Compound; System; Theory; Remark; Isotropic part of the ⁷⁵As hyperfine interaction [MHz]; ⁷⁵As anisotropic hyperfine constant b (A∥ = a + 2b) [MHz]
cubic gallium(III) arsenide; As monovacancy neighboring a substitutional N impurity at the As site, charge 0, spin 1/2, about C1 symmetry, nucleus: As with 4 Ga at 2.44 to 2.56 Å, 2.56 Å from the atom with the most spin; HSE; "this charge is never the stable one; the isotropic part lacks core polarization; in a test radical the isotropic part was over 25% off the all-electron value"; 176; 22.9